Simulation summary

* SrB2C2 [P4/mbm], single copper impurity atom: r2SCAN dilute heat of solution of Cu 2.91 eV, E_sol(Cu) at the solubility limit 2.99 eV, lattice volume change per dissolved copper atom 7.2 Å^3, heat of solution at saturation minus that from the element 0.08 eV
* SrZr2CN2 [P-3m1], dilute Cu solute: r2SCAN dilute heat of solution of Cu 2.26 eV, E_sol(Cu) at the solubility limit 2.41 eV, lattice volume change per dissolved copper atom 11.2 Å^3, heat of solution at saturation minus that from the element 0.15 eV
* Hf4MoC5 [C2/m], dilute Cu solute: r2SCAN dilute heat of solution of Cu 1.99 eV, E_sol(Cu) at the solubility limit 1.99 eV, lattice volume change per dissolved copper atom 9.6 Å^3, heat of solution at saturation minus that from the element 0.00 eV
* Ti4VC2N3 [R-3m], dilute Cu solute: r2SCAN dilute heat of solution of Cu 2.49 eV, E_sol(Cu) at the solubility limit 2.49 eV, lattice volume change per dissolved copper atom 0.3 Å^3, heat of solution at saturation minus that from the element 0.00 eV